Crystal  System  Method  Remark  Areal number density of film Zr to electrode Ti contacts [per nm²]  Shortest Zr(film)–Ti(electrode) distance [Å]  Average length of interfacial contacts between Zr atoms of the film and Ti atoms of the electrode [Å]
(100)-oriented tetragonal ZrO2 film (P42/nmc) sandwiched between short-circuited nitrogen-terminated TiN(111) electrodes  8 cation planes thick, clamped to the polar phase's lattice, pseudocubic indices, fourfold axis in the plane along the polar phase's long axis, rock-salt TiN strained to fit the film, abrupt single-domain model, at the wider of its two interfaces  r2SCAN+rVV10  not checked against measurements; an electrode reconstructed; the film reconstructed here  13.8  3.00  3.48